Simulation summary

According to LDA, neutral Va(Al) (site 2 of 5) in GaAl5P3As3 in P3m1 (48-atom cell) has a calculated highest occupied to lowest unoccupied eigenvalue gap of 0.000 eV.